At the r2SCAN+rVV10 level, orthorhombic ordered Sr0.75Ca0.25Te [No. 65] shows a Te 5s PDOS per atom integrated over occupied states of 1.8, a centroid of the occupied Te 5s PDOS (E_VBM = 0) of -9.81 eV, a Te 5p PDOS per atom integrated over occupied states of 5.4 and a centroid of the occupied Te 5p PDOS (E_VBM = 0) of -1.38 eV.